DFT results

rhombohedral aluminium carbide, As$_\text{C}$ (5-fold site), (0001)-oriented, in-plane biaxial strain of +1.5%, 1 of 12 sites doped / DFT-PBEsol / substitutional energy: 2.59 eV